DFT results

Y4SeS3 (P63/mmc, No. 194) was studied in r2SCAN meta-GGA, where its maximum ρλ over the transport axes equals 58.4 ×10⁻¹⁶ Ω m².
Within r2SCAN meta-GGA, gold indium antimonide (Au2InSb) (R-3m, No. 166) is found to have a principal EFG component Vzz at the In site of 4.38 ×10²¹ V/m², an asymmetry parameter η of the In EFG tensor of 0.00, an In NQCC (absolute value) of 81.8 MHz and a max. NQR freq. (In) of 13.6 MHz.
Within r2SCAN meta-GGA, cesium potassium rhodium fluoride (Cs2KRhF6) (Fm-3m, No. 225) is found to have a bulk modulus B0 of 41 GPa.
nickel palladium fluoride (Ni2PdF6) (P42/mnm, No. 136) was studied in HSE06 hybrid DFT, where its max abs(m) in Ni atomic spheres equals 1.75 μ_B and its max abs(m) in Pd atomic spheres equals 1.46 μ_B.
Within r2SCAN meta-GGA, intermetallic CoPt15Zn4 (P4/mmm, No. 123) is found to have a Co 3d PDOS at EF (states/eV/Co atom) of 0.72, a Pt 5d PDOS at EF (states/eV/Pt atom) of 0.86 and a Zn 3d PDOS at EF (states/eV/Zn atom) of 0.017.
glaserite-type Rb3NaRu2O8 was studied in r2SCAN meta-GGA, where its largest sphere-integrated spin magnetisation equals 0.78 μ_B.
Within r2SCAN meta-GGA, intermetallic Nb7Ir6 (R-3m, No. 166) is found to have a volume of 16 Å3/atom.
Within r2SCAN meta-GGA, K3(HF)2(HSO4)(SO4) (C2, No. 5) is found to have a stiffness matrix element C44 of 14.6 GPa, a stiffness matrix element C55 of 8.8 GPa, a stiffness matrix element C66 of 13.8 GPa, a stiffness matrix element C15 of 1.1 GPa, a stiffness matrix element C25 of -2.1 GPa and a stiffness matrix element C35 of -1.3 GPa.
Within r2SCAN meta-GGA, intermetallic ScTi2In (Ama2, No. 40) is found to have a ΔHf of -0.2 eV per atom.
Within r2SCAN meta-GGA, lanthanum gold aluminum germanide (LaAu2Al4Ge) (P4/nmm, No. 129) is found to have an elastic shear modulus of 56.8 GPa, an elastic modulus (E) of 145 GPa, a Poisson coefficient of 0.27, a density of 7.59 g/cm^3, a bulk modulus B of 105 GPa and a universal elastic anisotropy index of 0.24.
ZrRuAl5 (P4/mmm) was studied in r2SCAN meta-GGA, where its elastic shear modulus equals 78.2 GPa, its elastic modulus (E) equals 193 GPa, its Poisson coefficient equals 0.23, its density equals 4.59 g/cm^3, its bulk modulus B equals 121 GPa and its universal elastic anisotropy index equals 0.10.
Within r2SCAN+rVV10, NaTlIn2Br8 (R32) is found to have an average Bader volume per Na atom of 10.5 Å3, an average Bader volume per Tl atom of 36.3 Å3, an average Bader volume per In atom of 18.8 Å3 and an average Bader volume per Br atom of 39.2 Å3.